C40 titanium disilicide (+1.5% uniaxial strain along [1-100]) was studied in GGA-PBEsol, where its calculated band gap equals 0.00 eV. As measured, unstrained TiSi2 (ε) has a band gap of 0 eV (metallic, no gap).
Within optB88-vdW, YRu3Si2 (P6/mmm) (-2% biaxial strain in the (10-10) plane) (remark: doubtful) is found to have a density of states within about 0.2 eV of the Fermi level of 0.854 states/eV per atom.
Within SevenNet-l3i5 (machine-learned potential), BaTiAs$_2$ (P6$_3$/mmc) is found to have an energy of formation of -0.92 eV per atom.
Mn$_2$BiSb$_3$ (Fmm2) was studied in MACE-MPA-0 (machine-learned potential), where its shear modulus (Hill average) equals 22.71 GPa, its Young's modulus (Hill average) equals 58.85 GPa, its Poisson's ratio (Hill average) equals 0.296, its longitudinal speed of sound in a polycrystal equals 3.001 km/s, its transverse speed of sound in a polycrystal equals 1.616 km/s and its elastic Debye temperature equals 192.4 K.
Within r2SCAN+D3(BJ), BiSb$_3$S$_2$Se$_2$Te$_2$ (Pm) (-1.2% uniaxial strain along [100]) is found to have an energy relative to the unstrained cell of 0.839 meV/atom and a uniaxial stress, positive in tension of -0.745 GPa.
Co$_2$Pt$_3$Ni$_2$ (I4mm) (+2.4% uniaxial strain along [110]) was studied in r²SCAN (remark: doubtful: the cells may be in different spin or electronic states, so their differences needn't come from the stated change), where its volume equals 12.9 Å³ per atom.
Within LAK, Ba$_2$FeIr$_4$Ge$_3$ (P$\bar{4}$m2) is found to have a net moment of 0.43 μB per atom.
Within r²SCAN, CoPt$_3$Mn$_4$ (C2/m) (remark: not the ground state) is found to have an energy of formation of -0.31 eV per atom.
Within MS0, anti-CdI2-type dititanium oxide (P$\bar{3}$m1) (-2% uniaxial strain along [1-100]) is found to have a density of states within about 0.2 eV of the Fermi level of 0.329 states/eV per atom, a mean Fermi velocity of 4.288 10⁵ m/s, an energy relative to the unstrained cell of 5.129 meV/atom and a uniaxial stress, positive in tension of -6.365 GPa.
Within r²SCAN, rhombohedral double perovskite Ba$_2$BiSbO$_6$ is found to have a median energy of the optical transitions of 7.603 eV.
Within PBEsol+D3, C$_3$H$_9$IPb (P2$_1$/m) (remark: doubtful) is found to have a hole mass (harmonic mean over directions) of 3.599 m_e.
chromium diarsenide (P$\bar{6}$m2) was studied in DFT-LDA, where its elastic constant C44 equals 63.38 GPa, its Poisson's ratio (Hill average) equals 0.292, its longitudinal speed of sound in a polycrystal equals 5.329 km/s, its transverse speed of sound in a polycrystal equals 2.889 km/s and its elastic Debye temperature equals 378.7 K.
Within vdW-DF-cx, TiIrCoCu (F$\bar{4}$3m) (remark: doubtful) is found to have a spin polarisation near the Fermi level of -39.21 %.
BaCa$_2$Zn$_{11}$ (Immm) (+2.25% shear strain between [001] and [100]) was studied in r²SCAN, where its mean distance to the nearest neighbour equals 2.704 Å, its shortest distance from Zn to its first shell of neighbours equals 2.563 Å and its longest distance from Zn to its first shell of neighbours equals 3.139 Å.
RuFeP$_4$ (P2/m) (+2% biaxial strain in the (001) plane, other dimensions held) was studied in r2SCAN+rVV10, where its mean electron mass equals 1.16 electron masses.
Within r²SCAN, YTaBi$_2$O$_8$ (Cmm2) is found to have a calculated band gap of 0.32 eV.